1. MgB$_{12}$ (space group Fm-3m): r2SCAN+rVV10 mass per unit volume 2.51 g/cm3, ΔE vs. competing phases 90 meV/atom, cohesive energy of the solid 5.97 eV per atom [lab value: MgB12 (phase not stated): density = 2.44 g/cm³ (pycnometry)]
2. RbAlCl$_4$ (space group Pnma): r2SCAN+rVV10 mass per unit volume 2.42 g/cm3, ΔE vs. competing phases -101 meV/atom, cohesive energy of the solid 3.73 eV per atom
3. Sc$_7$Hg$_4$B$_{12}$ (space group R-3m): r2SCAN mass per unit volume 7.05 g/cm3, cohesive energy of the solid 5.27 eV per atom, density of states at the Fermi level 0.338 per eV per atom
4. Ba$_{12}$V$_4$O$_{19}$ (space group C2/m): r2SCAN mass per unit volume 5.71 g/cm3, ΔE vs. competing phases 16 meV/atom, cohesive energy of the solid 5.65 eV per atom, density of states at the Fermi level 0.28 per eV per atom
5. Ca$_8$(OH)$_{14}$Te·H$_2$O (space group P1): r2SCAN+rVV10 mass per unit volume 2.47 g/cm3, ΔE vs. competing phases 37 meV/atom, cohesive energy of the solid 4.44 eV per atom
6. Mo$_3$Si$_4$ (space group I4/mmm): r2SCAN mass per unit volume 6.94 g/cm3, ΔE vs. competing phases 34 meV/atom, cohesive energy of the solid 5.49 eV per atom, density of states at the Fermi level 0.24 per eV per atom
7. Bi$_2$Ir$_2$O$_7$ (space group Fd-3m): r2SCAN mass per unit volume 11.01 g/cm3, ΔE vs. competing phases -9 meV/atom, cohesive energy of the solid 4.63 eV per atom, density of states at the Fermi level 0.37 per eV per atom
8. Si$_3$N$_4$ (space group C2/m): r2SCAN mass per unit volume 2.98 g/cm3, ΔE vs. competing phases 134 meV/atom, cohesive energy of the solid 5.89 eV per atom [lab value: Si3N4 (hexagonal): cohesive energy = 5.93 eV per atom (atomization energy from thermochemical data at 298 K); Si3N4 (phase not stated): density = 3.184 g/cm³]
9. NaLiSrZnAs$_2$ (space group P3m1): r2SCAN+rVV10 mass per unit volume 4.48 g/cm3, ΔE vs. competing phases 0 meV/atom, cohesive energy of the solid 2.96 eV per atom
10. CaZnPbAs2 (space group P-3m1): rev-vdW-DF2 mass per unit volume 6.12 g/cm3, ΔE vs. competing phases 4 meV/atom
11. TlGa3F12 (space group R-3m): r2SCAN mass per unit volume 3.77 g/cm3, ΔE vs. competing phases 30 meV/atom, cohesive energy of the solid 3.97 eV per atom
12. Ca$_2$Rh$_2$Al (space group Immm): r2SCAN mass per unit volume 5.10 g/cm3, ΔE vs. competing phases 4 meV/atom, cohesive energy of the solid 4.40 eV per atom, density of states at the Fermi level 0.42 per eV per atom
13. chalcopyrite-type BeSiP$_2$: r2SCAN mass per unit volume 2.46 g/cm3, ΔE vs. competing phases -153 meV/atom, cohesive energy of the solid 4.27 eV per atom
14. HgMo$_4$S$_8$ (space group Cmc2$_1$): r2SCAN mass per unit volume 4.23 g/cm3, ΔE vs. competing phases 25 meV/atom, cohesive energy of the solid 4.46 eV per atom
15. olivine-type Mg$_2$SiS$_4$ (space group Pnma): r2SCAN mass per unit volume 2.44 g/cm3, ΔE vs. competing phases -45 meV/atom, cohesive energy of the solid 4.16 eV per atom
16. CsNaSi$_2$ (space group I4$_1$/acd): r2SCAN+rVV10 mass per unit volume 2.44 g/cm3, ΔE vs. competing phases 56 meV/atom, cohesive energy of the solid 2.96 eV per atom